Computed values

[MACE-MPA-0 (machine-learned potential)] In4PdNi (P4/mmm, tetragonal): maximum phonon frequency at Γ (simulation cell) = 163.0 cm^-1, alloy formation enthalpy from the Fm-3m parent compounds PdIn2 and NiIn2 = 1.575 meV per atom
[HSE06 hybrid DFT] GaAlSrS4 (I222, orthorhombic): maximum phonon frequency at Γ (simulation cell) = 478.7 cm^-1, alloy formation enthalpy from the I422 parent compounds SrAl2S4 and SrGa2S4 = 0.807 meV per atom
[PET-MAD-S 1.6 (machine-learned potential)] PbSn3CaS5 (Imm2, orthorhombic): maximum phonon frequency at Γ (simulation cell) = 242.4 cm^-1
[DFT (PBEsol)] AuAg3TeSe (R3, rhombohedral): maximum phonon frequency at Γ (simulation cell) = 205.8 cm^-1, alloy formation enthalpy from the R32 parent compounds Ag3AuSe2 and Ag3AuTe2 = -2.054 meV per atom
[DFT (PBEsol)] LaCsS2 (R3m, rhombohedral): maximum phonon frequency at Γ (simulation cell) = 239.2 cm^-1
[r2SCAN meta-GGA] Sn2Pb2Se2STe (Pmmm, orthorhombic): maximum phonon frequency at Γ (simulation cell) = 148.9 cm^-1
[DFT (PBEsol)] Cu2CdO3 (Pmmn, orthorhombic): maximum phonon frequency at Γ (simulation cell) = 571.2 cm^-1
[MACE-MPA-0 (machine-learned potential)] Hf2PbSrS4O2 (Imm2, orthorhombic): maximum phonon frequency at Γ (simulation cell) = 648.1 cm^-1
[HISS] InAuAgCa (F-43m, cubic) (remark: doubtful: the cells may differ in a second way, such as a distortion that only some of them made, so their differences needn't come from the stated change): maximum phonon frequency at Γ (simulation cell) = 206.1 cm^-1
[HSE06+D3(BJ)] MoRe2S5Te (Cm, monoclinic): maximum phonon frequency at Γ (simulation cell) = 438.0 cm^-1
[PET-OMat-S (machine-learned potential)] ScRhS (F-43m): maximum phonon frequency at Γ (simulation cell) = 276.6 cm^-1
[HSE06 hybrid DFT] BaSrY4O8 (F-43m): maximum phonon frequency at Γ (simulation cell) = 573.5 cm^-1, alloy formation enthalpy from the Fd-3m parent compounds BaY2O4 and SrY2O4 = 2.851 meV per atom
[r²SCAN+D3(BJ)-ATM] LiClF4 (I-4, tetragonal): maximum phonon frequency at Γ (simulation cell) = 607.3 cm^-1
[r2SCAN meta-GGA] zinc-blende CdS (F-43m): maximum phonon frequency at Γ (simulation cell) = 286.4 cm^-1
[PET-OMat-S (machine-learned potential)] delafossite copper aluminum oxide (R-3m, rhombohedral): maximum phonon frequency at Γ (simulation cell) = 727.9 cm^-1
[HSE06 hybrid DFT] CdHfO3 (cadmium hafnate) (R3c, rhombohedral): maximum phonon frequency at Γ (simulation cell) = 774.6 cm^-1
[r2SCAN meta-GGA] InZnCsBr6 (P312, trigonal): maximum phonon frequency at Γ (simulation cell) = 196.3 cm^-1
[SevenNet-l3i5 (machine-learned potential)] NiIrFeNb (P2/m, monoclinic): maximum phonon frequency at Γ (simulation cell) = 238.0 cm^-1
[HSE06 hybrid DFT] Li3SbSe3S (Cm, monoclinic): maximum phonon frequency at Γ (simulation cell) = 370.2 cm^-1, alloy formation enthalpy from the I-42m parent compounds Li3SbS4 and Li3SbSe4 = 1.294 meV per atom
[PET-OMat-S (machine-learned potential)] KRhTe2 (C2/m): maximum phonon frequency at Γ (simulation cell) = 191.4 cm^-1
[HSE06 hybrid DFT] SnLiCsBr2Cl4 (C2, monoclinic): maximum phonon frequency at Γ (simulation cell) = 307.2 cm^-1, alloy formation enthalpy from the P312 parent compounds CsLiSnCl6 and CsLiSnBr6 = -0.954 meV per atom
[r2SCAN meta-GGA] HgCdC4N4S4 (I-4, tetragonal): maximum phonon frequency at Γ (simulation cell) = 2202 cm^-1
[r2SCAN meta-GGA] Ca2Li2Br3Cl3 (P1, triclinic): maximum phonon frequency at Γ (simulation cell) = 294.1 cm^-1, alloy formation enthalpy from the R3c parent compounds LiCaCl3 and LiCaBr3 = 4.965 meV per atom
[HSE06 hybrid DFT] SrMoO4 (strontium molybdate) (P2_1/m, monoclinic): maximum phonon frequency at Γ (simulation cell) = 954.5 cm^-1